Computed values

CaHgF4 (P4/mmm) by TPSSh (remark: doubtful: it includes the strain energy of another functional's geometry) → energy of mixing from CaF2 and HgF2 in the Fm-3m structure -0.825 meV/atom